Simulation summary

compound & space group & case & functional & remark & result \\
\hline
V_O–N complex near the m-HfO₂(001)/a-SiO₂ interface & - & d = 1.5 Å from interface 1 into m-HfO₂ & HISS & one site in one model; a lower state of another sort isn't counted; not checked against measurements & binding energy (positive if bound) relative to a free N atom (charge +2 before and after) 3.04 eV; binding energy (positive if bound) relative to a free N atom (Fermi level at mid-gap of monoclinic HfO2) 4.86 eV \\
zinc-blende GaSb & F-43m & Gd on Ga's site & DD-RSH-CAM & - & distance from the Gd atom to its nearest neighbour, Sb (charge 0) 2.93 Å; displacement of the Gd atom from the lattice site (charge 0) 2.22 Å \\
ferroelectric orthorhombic hafnium(IV) oxide & - & Ti on the Hf site (TiHf), charge -1, spin 1/2, about C1 symmetry, nucleus: Ti with 7 O at 2.03 to 2.39 Å, part of the defect and with the most spin & PBEsol on HSE06 geometries & not checked against measurements; the electron may be partly the host's own & quadrupole coupling eQVzz/h of ⁴⁷Ti 51.3 MHz \\
gas-phase ligand exchange between ZrCl₄ and BBr₃ to form ZrBrCl₃ and BBr₂Cl & - & - & transition-state theory with Eckart tunneling on r2SCAN-D4//ωB97X-D3(BJ) & not checked against measurements & log10 of the rate constant in cm³ molecule⁻¹ s⁻¹ (100 °C, high-pressure limit) -16.9; log10 of the rate constant in cm³ molecule⁻¹ s⁻¹ (200 °C, high-pressure limit) -16.4; log10 of the rate constant in cm³ molecule⁻¹ s⁻¹ (300 °C, high-pressure limit) -16.2; log10 of the rate constant in cm³ molecule⁻¹ s⁻¹ (400 °C, high-pressure limit) -15.9 \\
gaseous RuCp(allyl)(CO) & - & name: (allyl)(carbonyl)(cyclopentadienyl)ruthenium & binary-encounter-Bethe (BEB) theory on Hartree-Fock orbitals with an ωB97M-V threshold & not checked against measurements & electron-impact ionization rate coefficient (Maxwellian electrons, kT = 2 eV) 1.4e-15 m³/s; electron-impact ionization rate coefficient (Maxwellian electrons, kT = 3 eV) 8.4e-15 m³/s; electron-impact ionization rate coefficient (Maxwellian electrons, kT = 5 eV) 4.3e-14 m³/s; electron-impact ionization rate coefficient (Maxwellian electrons, kT = 10 eV) 2e-13 m³/s \\
the gas-phase dissociative ionization e⁻ + SiCl3(hmds) → SiCl3⁺ + hmds + 2 e⁻ & - & hmds: bis(trimethylsilyl)amido & B2GP-PLYP-D3(BJ)//ωB97X-D3(BJ) & not checked against measurements & thermochemical threshold energy at 0 K 12.75 eV \\
gallium mononitride & - & Mo on the Ga site (MoGa), charge q = +1, electron spin 1, symmetry ≈ C_3v & PBEsol on HSE06 geometries & - & net spin on all the Ga atoms 0.19 electrons; net spin on all the Mo atoms 1.45 electrons; net spin on all the N atoms 0.37 electrons \\
splitting of surface-bound CH₃CH₂I into surface-bound CH₂CH₂I and H on the rhodium (111) surface already carrying 1.9 cyclopentadienyl ligands per square nanometer & - & cell cross-section 1.57 nm^2 & rev-vdW-DF2 & this method missed its lab check on clean surfaces' barriers; only an estimate, as no saddle converged; further bonds break past the saddle & activation barrier from the adsorbed reactant 0.77 eV \\
CO₂ adsorbed on O-precovered Ir(211) with 5.5 O atoms per nm² & - & cell cross-section 1.09 nm^2 & rev-vdW-DF2 & this method missed its lab check on clean surfaces; it binds differently on the clean surface & change in adsorption energy from the clean surface (positive if weaker) 0.37 eV \\
(111)-oriented β-PbF₂ surface & - & reaction Pb* + 2 F* + SiCl4(g) → Pb vacancy + PbFCl(g) + SiFCl3(g) at a top Pb atom (originally bonded to 7 F), 1.35 nm^2 surface supercell & HSE06-D3(BJ)//r2SCAN+rVV10 & r2SCAN+rVV10 missed its lab check on which materials etch; may include a rearrangement of the surface; the vacancy's form may be peculiar to r2SCAN+rVV10 & overall reaction energy per atom removed 2.29 eV \\
monolayer PbSnSe₂ in the SnS structure, Sn and Se on top, Pb and Se at the bottom & - & coherent polarization switching at fixed lattice, s = path length over all atoms & r2SCAN+rVV10 & not checked against measurements & polar displacement of the metals along the armchair axis at s = 0.12 Å 0.15 Å; polar displacement of the metals along the armchair axis at s = 0.21 Å 0.09 Å; polar displacement of the metals along the armchair axis at s = 0.31 Å 0.00 Å; polar displacement of the metals along the armchair axis at s = 0.37 Å -0.05 Å; polar displacement of the metals along the armchair axis at s = 0.42 Å -0.09 Å; polar displacement of the metals along the armchair axis at s = 0.47 Å -0.13 Å \\
180° wall with an (110) wall plane in the polar o-phase (Pca2_1) of Hf₀.₇₅Zr₀.₂₅O₂ & - & with the tetragonal pattern reversed and the polar layers in register, cations ordered with one Zr in each 12-atom cell & LDA on r2SCAN+rVV10 geometries & not checked against measurements & wall energy 172 mJ/m²; barrier for the whole wall to move one step (with oxygen crossing the cation plane) 48.3 mJ/m² \\
bare Mo(110) & - & C atom (bonded to 3 H and C; one of 8 alike) of intact adsorbed Hf(OiPr)4, coverage 0.65 per nm² & RPBE ΔSCF on r2SCAN+rVV10 geometries & its lab check passed, but had no case like this & core-level C 1s binding energy (from the Fermi level, calibrated to one measured line) 284.89 eV \\
polar o-HfO₂ with 6.25% of the cations replaced by Y and 1.56% of the O sites left vacant as compensation & - & (111) film with εxx = εyy = +1% in the film plane, one Hf₃₀Y₂O₆₃ SQS supercell, homogeneous reversal, former spacer layers carrying the polarization afterwards and former polar layers acting as spacers & r2SCAN+rVV10 & this method missed its lab check; another path to the same state is lower; real films switch at far lower fields & intrinsic coercive field from the path's steepest slope (forward) 16.7 MV/cm; intrinsic coercive field from the path's steepest slope (backward) 13.9 MV/cm \\
N-doped Σ13 (510)[001] symmetric tilt grain boundary in bcc W & - & one segregated atom for every 0.77 nm² of boundary & DFT-r2SCAN & not checked against measurements & free-surface segregation energy from an interstitial site in bulk W (negative if bound) (solute left where the cleavage finds it) -3.91 eV \\
gallium zinc oxide (amorphous, 5 Ga per 1 Zn) & - & O atom (bonded to 3 Ga; 3.08 Å from the defect) at interstitial H (charge -1; as H on metal; nearest metals Ga at 1.6 Å, Ga at 2.1 Å, Ga at 2.5 Å, Ga at 3.0 Å and Ga at 3.7 Å) & DFT-r2SCAN & such values missed their lab check; a learned potential made the glass; usually not the lowest form at this charge; includes a lasting rearrangement of the glass & quadrupole coupling C_Q of ¹⁷O 5.91 MHz; field-gradient asymmetry η 0.14 \\